Calculated properties

gaseous tBuCl (name: tert-butyl chloride) was studied in PBE0-D3(BJ)//ωB97X-D3(BJ) (remark: not checked against measurements), where its adiabatic electron affinity (optimised anion fragmented but still loosely held together) equals 0.37 eV and its vertical detachment energy (VDE) of the anion as a loosely bound fragment complex equals 3.07 eV.

Within HSE06 on r²SCAN+rVV10 geometries, wurtzite Al0.75Sc0.25N with Ge on 12.5% of the cation sites and compensating vacancies on 4.17% of the cation sites (stress-free, one quasi-random Al28Sc12Ge6N48 cell, lowest unconstrained path found for polarization reversal in 48 formula units) is found to have a calculated band gap (at the transition state) of 3.74 eV.

w-AlN:Y with Y at 41.7% of cation sites (zero external stress, random alloy modelled by one Al28Y20N48 SQS) was studied in GGA-PBEsol (remark: not checked against measurements), where its a-axis lattice constant equals 3.417 Å and its lattice constant c equals 5.181 Å.

A C atom (bonded to 3 H and Al, and to Ru of the surface) of intact adsorbed AlMe2(OiPr) on bare RuAl(110) (coverage 1.00 per nm²) was studied in RPBE ΔSCF on r²SCAN+rVV10 geometries (remark: not checked against measurements; at best metastable, as a reacted form is lower), where its C 1s binding energy shift relative to C bonded to 3 H and Al in gas-phase dimethylaluminum isopropoxide, after adding the work function of the adsorbate-free surface equals -1.31 eV.

HfCl4 adsorbed on a full inhibitor layer of butylphosphonic acid (bound by BuPO3H2 + OH* → PC4H10O3* + H2O; 3.3 per nm²) on a-HfO2 with an OH site density of 6.7 sites/nm² (1.19 nm² supercell) was studied in HSE06-D3(BJ)//r²SCAN+rVV10 (remark: not checked against measurements; it binds more strongly between the inhibitors; one patch of a glass that a learned potential made), where its molecular ΔE_ads (negative for binding) equals -1.36 eV.

Within r²SCAN with spin–orbit coupling + Boltzmann transport with a constant mean free path, Ru2Si in Pnma, no. 62 (r²SCAN meta-GGA geometry, axes labelled c, a, b from longest to shortest) (remark: the same calculation in r2SCAN missed its lab check) is found to have a Hall carrier concentration nH at 295 K (from the magnitude of the mean RH) of 6.27 ×10²² cm⁻³ and a μH/λ at 295 K (mean free path λ in nm) of 0.757 cm² V⁻¹ s⁻¹.

An oxygen–zinc divacancy (V(O)–V(Zn)) in wurtzite zinc(II) oxide in P6_3mc, no. 186 (most favourable atomic arrangement for each defect charge) was studied in HSE06 (remark: not checked against measurements), where its lowest eigenvalue of the elastic dipole tensor in charge state +2, with the Fermi level at the VBM (positive for lattice expansion) equals 11.7 eV, its intermediate principal double-force moment of the defect (elastic dipole, positive = expansive), charge +2, Fermi level at the top of the valence band equals 15.5 eV and its P_max(q = +2, EF = E_VBM), largest eigenvalue of the elastic dipole tensor (positive = expansion) equals 16.0 eV.

A Zn atom (bonded to 5 O; to 4 O without the defect; 2.77 Å from the defect) at interstitial H (charge +1; as a hydroxyl; nearest metals Ga at 2.4 Å, In at 2.6 Å, Zn at 2.8 Å, Ga at 3.2 Å and Zn at 3.3 Å) in low-density amorphous InGaZnO4 (4.75 g/cm³) was studied in r²SCAN (remark: such values missed their lab check; a learned potential made the glass), where its QCC C_Q for Zn-67 equals 43.2 MHz and its EFG asymmetry parameter η equals 0.60.

The etch step (*Ge)2Si(OH)2 + H2O(g) → (*Ge)Si(OH)3 + *GeH (H2O breaking the Si-Ge back bond; once the site has reacted with 1 H2O) on (100)-oriented Si0.5Ge0.5 with a 2×1 surface whose dimer atoms each carry one H (fourfold-coordinated Si, initially 1.64/1.65 Å from its O neighbors and 2.38/2.39 Å from its Ge neighbors, 2.38 Å bond dissociates, 1.22 nm² simulation cell) was studied in rev-vdW-DF2//r²SCAN+rVV10 (remark: r2SCAN+rVV10 missed its lab check on barriers; one random arrangement of the alloy), where its activation energy from the adsorbed state equals 1.08 eV, its ΔE‡ measured from the separated reactants equals 0.60 eV and its energy barrier for the reverse reaction equals 1.23 eV.

Within RPBE, the Σ3 (111)[1-10] symmetric tilt grain boundary in bcc W (elongated normal to the grain boundary at 0 K with transverse dimensions constrained, 30-site bicrystal of least width 4.5 Å, boundaries separated by 14 Å, 450 eV plane-wave cutoff, strain based on the clean bicrystal's length, positive values tensile) (remark: not fully relaxed) is found to have a σn at ε = 23.25% of 28.1 GPa and a σn at ε = 24% of 27.9 GPa.

Within RPBE-D3//r²SCAN+rVV10, MoCl5 on fluorinated alpha-Al2O3(0001) with 15.3 bridge-bonded F per nm² (non-dissociative adsorption, θ = 0.73 nm⁻²) (remark: not checked against measurements) is found to have an adsorption energy, negative when adsorption is favourable of -0.41 eV.

Within PBE0-D3(BJ)//ωB97X-D3(BJ), the gas-phase dissociative ionization e⁻ + Nb(NEt2)3 → Nb(NEt2)2 + NEt2⁺ (rearranged) + 2 e⁻ (remark: not checked against measurements) is found to have a thermochemical reaction threshold ΔE(0 K) of 8.28 eV.